Calculated properties

## an isolated pair of neutral Na and W atoms, lowest electronic state found
scalar-relativistic r2SCAN results
energy of the second-lowest electron configuration found relative to the lowest at r = 1.5 Å: 0.10 eV
energy of the second-lowest electron configuration found relative to the lowest at r = 1.6 Å: 0.24 eV
energy of the second-lowest electron configuration found relative to the lowest at r = 1.8 Å: 0.90 eV
energy of the second-lowest electron configuration found relative to the lowest at r = 2.4 Å: 0.96 eV
energy of the second-lowest electron configuration found relative to the lowest at r = 2.6 Å: 0.89 eV

## a-In-Ga-O (cation ratio In:Ga = 1:1), In atom (with a share of the trapped electrons; neighbours O at 2.10, 2.15, 2.19 and 2.30 Å; nearest metal In at 2.91 Å; 2.0 Å from the defect) at an O vacancy holding one H (charge -1; as H on metal; the missing O was bonded to 3 In and 1 Ga; nearest metals In at 2.0 Å, Ga at 2.1 Å, In at 2.2 Å, In at 2.4 Å and Ga at 3.2 Å)
LAK on r2SCAN geometries results
remark: such values missed their lab check, which had only other elements; a learned potential made the glass; it may ionize in a larger cell; metals trap two of the electrons, and in HSE06 such forms are almost never as stable as charge +1
¹¹⁵In C_Q: 185 MHz
asymmetry parameter of the nuclear quadrupole interaction: 0.81

## surface reaction SiClI2* → SiI2* + Cl* on the Si-terminated PtSi(011) surface (axes b < a < c)
harmonic transition-state theory on optB88-vdW//rev-vdW-DF2 results
remark: the same calculation in rev-vdW-DF2 missed its lab check on barriers; a bond is so stretched that an adsorbate may be little more than its pieces; an earlier saddle may be higher; further bonds break past the saddle
log10(k_f/s⁻¹) at 200 °C: 12.1
log10(k_f/s⁻¹) at 300 °C: 12.2
log10(k_f/s⁻¹) at 400 °C: 12.3

## isolated slab with 2 metal-atom layers built from bulk ferroelectric Pca21 ZrO2 in the (111) orientation, polar axis: c, cell area: 46 Å², adsorbed H2O: 4 per face, H⁺ moved from positive to negative face: 1
r2SCAN+rVV10 results
remark: not checked against measurements
polar displacement ratio u_mid/u_bulk (mid-film component along u_bulk): 107 %
magnitude of the in-plane cation–anion polar displacement at the film center: 0.250 Å
mid-slab polar offset of cations from anions in the direction of the positive surface: 0.183 Å

## Rh(211) with adsorbed CH3OH
detailed balance with unit sticking on optB88-vdW//rev-vdW-DF2 results
remark: the same calculation in rev-vdW-DF2 missed its lab check on binding energies
log₁₀ of the desorption rate coefficient in s⁻¹ at 200 °C: 7.4
log₁₀ of the desorption rate coefficient in s⁻¹ at 300 °C: 8.8
log₁₀ of the desorption rate coefficient in s⁻¹ at 400 °C: 9.8

## single W adatom on one pseudomorphic layer of Ag grown on Ru(0001)
r2SCAN+rVV10 results
remark: the added element's arrangement is assumed
adatom–Ag bond length (shortest) at the lowest-barrier diffusion transition state: 2.71 Å
transition-state height above the clean surface's topmost atom, for the lowest-barrier hop: 2.21 Å
q_Bader(TS), lowest-barrier hop: 0.28 e
absolute Hirshfeld spin moment of the adatom at the saddle point of the easiest hop: 4.26 μB

## gaseous GeH2I, name: iodogermyl radical
ωB97M-V//ωB97X-D3(BJ) results
energy change of the cation on relaxation from the neutral geometry: -0.85 eV
energy of the optimised anion relative to the vertically formed anion: -0.82 eV

## Ir (Fm-3m), free-standing (110) nanofilm (thickness 1.09 nm), slab of 8 atomic layers, ordered O adlayer (9.5 atoms/nm²) on the top surface
RPBE on rescaled r2SCAN geometries results
remark: this method missed its lab check on elements' work functions
WF (avg. of top and bottom faces): 5.82 eV

## amorphous InGaZnO4 (a-InGaZnO4), Ga atom (bonded to 4 O; 3.84 Å from the defect) at an O vacancy holding two H (charge +2; as one H on metal and a hydroxyl; the missing O was bonded to 3 In and 1 Zn; nearest metals In at 1.8 Å, Zn at 2.0 Å, In at 2.4 Å, In at 2.6 Å and Ga at 3.5 Å)
DFT-r2SCAN results
remark: not checked against measurements; a learned potential made the glass; includes a lasting rearrangement of the glass; without the cell's charged background, about 0.2 eV higher per unit of positive charge; with the core hole its sign may differ
initial-state contribution to the Ga 1s binding energy shift from the average over Ga atoms in the defect-free film: 0.26 eV
initial-state Ga 1s core-level shift (CLS) from the same atom's binding energy in the pristine structure: -0.21 eV

## a-In-Zn-O (cation ratio In:Zn = 1:1), Zn atom (bonded to 5 O; 3.74 Å from the defect) at an O vacancy (charge 0; the missing O was bonded to 3 In and 1 Zn; nearest metals Zn at 1.8 Å, In at 2.0 Å, In at 2.5 Å, In at 2.7 Å and Zn at 2.8 Å)
DFT-r2SCAN results
remark: such values missed their lab check; a learned potential made the glass
nuclear quadrupole coupling constant C_Q of ⁶⁷Zn: 17.9 MHz
asymmetry parameter of the nuclear quadrupole interaction: 0.14

## bare TiSi2(001) in the C54 phase, HfCl4 adsorbed on a full inhibitor layer of bis(dimethylamino)dimethylsilane (bound by SiMe2(NMe2)2 → SiC4H12N* + C2H6N*; 1.3 per nm²), less one molecule per cell,, slab cell with a surface area of 1.57 nm²
rev-vdW-DF2//r2SCAN+rVV10 results
remark: not checked against measurements; includes a rearrangement of the surface; its electronic state is in doubt; the slab has a lower form
molecular adsorption energy, E(surface + molecule) − E(surface) − E(molecule): -3.62 eV

## reaction Ir(acac)3* → Ir(CH3C(O)CHC(CH2)O)(acac)2* + H* on Si-terminated IrSi(011) (axes b < a < c), acac: acetylacetonate
harmonic transition-state theory on rev-vdW-DF2 results
remark: this method missed its lab check on barriers; the barrier may be too low, as DFT didn't follow the whole path
log10(k_f/s⁻¹) at 200 °C: 1.0
log10(k_f/s⁻¹) at 300 °C: 2.9
log10(k_f/s⁻¹) at 400 °C: 4.2
log10 of the reverse reaction rate per site in s⁻¹ at unit coverages and 300 °C: -8.9
log10 of the reaction probability per incident gas molecule at 300 °C: -1.5

## a-InGaZnO (In:Ga:Zn = 5:1:3), In atom (bonded to 5 O; to 4 O without the defect; 3.47 Å from the defect) at an O vacancy (charge +2; the missing O was bonded to 1 Ga and 2 Zn; nearest metals Zn at 2.4 Å, Ga at 2.5 Å, Zn at 2.7 Å, Zn at 3.0 Å and Zn at 3.4 Å)
LAK on r2SCAN geometries results
remark: such values missed their lab check, which had only other elements; a learned potential made the glass; includes a lasting rearrangement of the glass; the sign means little, as η is near 1
¹¹⁵In C_Q: -254 MHz

## wurtzite AlN with 16.7% Sc on the cation sublattice, the Sc atoms filling neighboring basal planes in turn, relaxed lattice, Al40Sc8N48 simulation cell
DFT-HSE06 results
remark: this method missed its lab check
calculated energy gap (counting any defect levels): 4.92 eV

## an O vacancy near the interface of amorphous HfO2 on amorphous Al2O3, 0.9 Å into the amorphous HfO2 from interface 1, total charge 0, reaction: among the atoms of the O vacancy + H2, a step that breaks Hf-H, Hf-H and Al-H and forms Hf-H, Hf-H and Al-H
r2SCAN+rVV10 results
remark: one path at one site in one model; not checked against measurements
energy of the initial state with respect to the neutral site plus free H2: -0.99 eV
energy of the reaction-path end point relative to the neutral site and H2 at infinite separation: -0.99 eV

## reaction SnClBr⁺(g) → SnCl(g) + Br⁺(g)
ωB97M-V//ωB97X-D3(BJ) results
remark: not checked against measurements
D(0 K): 5.29 eV

## sinoite (N2OSi2), v_O–v_Si complex, charge -1, spin 1/2, about C1 symmetry, nucleus: O with 2 Si at 1.61 to 1.63 Å, 2.79 Å from the atom with the most spin
DFT-HSE06 results
¹⁷O HFC principal value A_ii (lowest in magnitude): 2.58 MHz
oxygen-17 hyperfine interaction tensor eigenvalue with the middle absolute value: 3.18 MHz
¹⁷O HFC principal value A_ii (greatest in magnitude): 3.52 MHz
core correction A_1c to the ¹⁷O Fermi-contact hyperfine coupling: 0.00 MHz

## the gas-phase reaction Si(CH2Ph)F3 → SiF3 + CH2Ph
ωB97M(2)//PBE0-D3(BJ) results
bond-breaking enthalpy at 298 K: 369.8 kJ/mol

## gallium antimonide GaSb (F-43m), (110) APB, 2×10²⁰ h⁺/cm³ in the valence band
HSE06 on r2SCAN geometries results
remark: not checked against measurements; the cell has little or no gap
planar fault energy: 202 mJ/m²

## aqueous oxidation of the Si-H bond of Si(SiH3)(CH3)(OH)-H (a cluster model of silicon with carbon) by H2O2, extra explicit H2O: 3, etchant: 1 mol/L, reaction type: multistep oxidation
PBE0-D3(BJ)/SMD//B3LYP-D4 results
remark: this method missed its lab check; the change with temperature is unreliable
per-bond log10 TST rate (rate in s⁻¹) for 1 M etchant at T = 80 °C: -4.3

## the aqueous reaction H2O + In(OH)2(OInF(OH)(H2O))(H2O) → InF(OH)2(H2O) + In(OH)3(H2O), undissociated molecules at 1 mol/L in pure water, no explicit solvent
ωB97M-V/SMD//B3LYP-D4 results
remark: checked against only a few measurements
ΔG_rxn at 25 °C: 34.6 kJ/mol
ΔE_rxn (electronic): 71.9 kJ/mol

## NiSi2 (Fm-3m), free-standing 0.31 nm thick (111) film, 3 atomic layers, both faces Si-terminated and cut 0.78 Å above the next Ni layer
PBEsol on rescaled r2SCAN geometries results
electronic density of states at the Fermi energy, N(E_F): 0.535 states/(eV atom)

## (101) surface of α-cristobalite SiO2 with 4.9 Q³ silanols per nm², reaction O-H* + SiH3(NiPr2) → O-SiH2(NiPr2)* + H2 (first ligand exchange), lateral cell size 1.63 nm²
transition-state theory on HSE06-D3(BJ)//r2SCAN+rVV10 results
remark: r2SCAN+rVV10 missed its lab check on barriers
common logarithm of the rate coefficient in s⁻¹ for reaction from the adsorbed state at T = 100 °C: -8.9
common logarithm of the rate coefficient in s⁻¹ for reaction from the adsorbed state at T = 200 °C: -4.5
common logarithm of the rate coefficient in s⁻¹ for reaction from the adsorbed state at T = 300 °C: -1.6
common logarithm of the rate coefficient in s⁻¹ for reaction from the adsorbed state at T = 400 °C: 0.4

## gas-phase reaction Co(CO)2(NO)(NH3) → Co(CO)(NO)(NH3) + CO
PBE0-D3(BJ) results
Co-C bond length to the leaving ligand in the reactant: 1.796 Å
total Wiberg-Mayer bond index to the leaving ligand: 0.77
relaxed force constant of the dissociating bond: 237 N/m
total Bader charge of the departing ligand in the reactant complex: -0.22 e
D_e to unrelaxed fragments: 172 kJ/mol

## wurtzite AlN carrying Zn on the cation sublattice at 8.33% site occupancy and O on the anion sublattice at 8.33% site occupancy, no applied stress, one quasirandom Al44Zn4N44O4 supercell, single-domain homogeneous reversal by way of the h-BN-type structure
DFT-r2SCAN results
half of the polarisation reversal 2P_s along the c-axis: 130.8 μC cm⁻²

## gaseous Ga(mmp), mmp: 1-methoxy-2-methyl-2-propoxo
ωB97M-V//PBE0-D3(BJ) results
multiplicity of the most stable spin state: 1

## bixbyite In2O3, Bi_In, 24d site, 6-fold O coordination, mean distance 2.19 Å
DFT-HSE06 results
remark: a charge may not be stable
zero-phonon line (ZPL) for hole capture at q = +1: 1.66 eV
lattice relaxation energy for hole capture by the +1 charge state: 0.97 eV
⟨ħω⟩ (h⁺ capture, initial q = +1): 61 meV
Huang–Rhys factor S (lower bound, hole capture, q = +1): 15.8
classical barrier for nonradiative hole capture in charge state +1: 0.12 eV
free-to-bound emission peak (radiative hole capture, initial q = +1): 0.69 eV

## gas-phase reaction Si2Cl6 + HF → SiFCl3 + SiHCl3
CCSD(T)//PBE0-D3(BJ) results
remark: not checked against measurements; the barrier from the reactants' complex may be much higher
apparent enthalpy barrier of the single step at 298 K, relative to infinitely separated reactants: 186.9 kJ/mol

## F in place of one Mo atom 5.2 Å below the Mo(111) surface, F relaxes off the site
r2SCAN+rVV10 on rescaled rev-vdW-DF2 geometries results
remark: the same calculation in rev-vdW-DF2 missed its lab check on pure metals
substitutional formation energy E_f (μ_F from gaseous HF minus 1/2 H2, μ_Mo from bulk solid Mo): 3.85 eV

## gas-phase dissociative ionization e⁻ + Co(allyl)(CO)2 → Co(CO)2 + allyl⁺ + 2 e⁻
B2GP-PLYP-D3(BJ)//ωB97X-D3(BJ) results
remark: not checked against measurements; spin-contaminated
E_th (thermochemical, 0 K): 10.88 eV

## gaseous COBr, name: bromooxocarbon
B2GP-PLYP-D3(BJ)//ωB97X-D3(BJ) results
remark: not checked against measurements
ionisation energy (vertical): 10.10 eV
electron affinity (vertical): 2.09 eV
adiabatic electron affinity for forming the anion as weakly bound fragments: 3.44 eV
VDE (fragmented anion, loosely held together): 3.34 eV

## gaseous C3H6, name: propene
binary-encounter-Bethe (BEB) theory on Hartree-Fock orbitals with an ωB97M-V threshold results
maximum total electron ionization cross section σ_max: 7.70 Å²